First-principles data

We ran optB88-vdW on hexagonal PdLi₅ (P-62m, No. 189) and found that its lowest optical phonon at the zone centre (negative if imaginary) is 126.5 cm⁻¹.
When hexagonal NaGeSb (P6₃mc, No. 186) (-1% biaxial strain in the (0001) plane) is calculated with PET-OMat-S (machine-learned potential), the energy relative to the unstrained cell is 1.226 meV/atom and the mean in-plane stress, positive in tension is -0.690 GPa.
We ran DFT (PBEsol) on monoclinic InSnRbBr₄Cl₂ (C2, No. 5) (-1.6% biaxial strain in the (001) plane) (remark: without LO-TO splitting) and found that its top optical phonon is 234 cm-1.
When tetragonal Al₄Pd₃Ir (P4/mmm, No. 123) is calculated with DFT (PBEsol), the bulk modulus is 187 GPa.